Calculated properties

When Co2Ni3PtCu8 in C2, no. 5 is calculated with PBEsol, the E_f is 0.06 eV per atom.
When LiNbO3-type TiNiO3 is calculated with r²SCAN (remark: not the ground state), the E_f is -2.51 eV per atom. As measured, TiNiO3 (R-3) has a formation enthalpy of -1202.4 kJ/mol, or -2.4924 eV/atom (298 K).
When Si4C3Ge in Pmn21, no. 31 is calculated with HSE06 (remark: doubtful: it includes the strain energy of another functional's geometry), the E_f is 0.14 eV per atom.
We ran PET-MAD-S 1.6 (machine-learned potential) on PdZn5 in Cmmm, no. 65 and found that its E_f is -0.24 eV per atom.